DFT results

CdSe5Sn4 in I4/m, No. 87, (100) face, 14.0-Å-thick slab; DFT (PBEsol); ionization energy: 4.15 eV
Pb3Se3SnTe in P4mm, No. 99, (110) face, 9.4-Å-thick slab; HISS; calculated smallest direct gap: 0.648 eV
α-PbCl2-type F2Mn, (001) face, 13.7-Å-thick slab; HSEsol (remark: not the ground state; doubtful: the cells may differ in a second way, such as a distortion that only some of them made, so their differences needn't come from the stated change); calculated band gap: 4.17 eV; vs observed: bulk F2Mn (rutile, P42/mnm): band gap = 9.0 eV
CaSSeSn in I-4m2, No. 119; vdW-DF2; formation energy: -1.41 eV/atom
Br4Cl2HfIn2 in C2/m, No. 12, (001) face, 6.0-Å-thick slab; DFT (r2SCAN); ionization energy: 6.68 eV
AuGa in Pnma, (110) surface, 6.2 Å film; hybrid DFT (HSE06); calculated band gap: 0.00 eV; vs observed: bulk AuGa (B31, Pnma): band gap = 0 eV (a metal, no gap)
Na6AsBi in P-6m2, (11-20) surface, 7.9 Å film; hybrid DFT (HSE06); ionization energy: 3.68 eV
HgZn2Te3 in Imm2; DFT (LDA); lowest optical phonon at the zone centre (negative if imaginary): 33.03 cm⁻¹
Fr4IrO4 in C2/m, No. 12; DFT (PBEsol) (remark: not the ground state); largest spin moment on one atom: 1.263 μB
Ba8Ga2Zn in C2/m, No. 12, (110) face, 11.0-Å-thick slab; DFT (r2SCAN); density of states within about 0.2 eV of the Fermi level: 1.020 states/eV per atom
ordered Sn0.5Ge0.5 in P21, No. 4, neutral germanium monovacancy (site 1 of 3), 24-atom supercell, Sn-rich conditions; MS-B86bl (remark: doubtful: it includes the strain energy of another functional's geometry); formation energy: 1.33 eV
BaGa5Zn2 in Immm, No. 71; HSEsol; calculated band gap: 0.00 eV